Calculated properties

With r2SCAN hyperfine tensors, we obtain for the NV⁻ center in diamond (0.57% ¹³C) with Ge at both the cap and back sites under (+2, +2, −2)% strain a nuclear memories per centre of 0.242.
With r2SCAN hyperfine tensors, we obtain for NV⁻ in 3C-SiC at (+2, +2, +2)% strain, 3% ¹³C and 4.7% ²⁹Si a nuclear memories per centre of 1.11.